We ran LAK on r2SCAN geometries on an O atom (bonded to 3 In; 3.80 Å from the defect) at interstitial H (charge -1; as a hydroxyl; nearest metals Zn at 2.4 Å, Ga at 2.6 Å, In at 2.6 Å, In at 2.7 Å and Ga at 2.9 Å) in low-density non-crystalline InGaZnO₄ (mass density 5.24 g/cm³) (remark: such values missed their lab check; a learned potential made the glass; metals trap two of the electrons, and in HSE06 such forms are almost never as stable as charge +1) and found that its C_Q (e²qQ/h) of ¹⁷O is -2.59 MHz.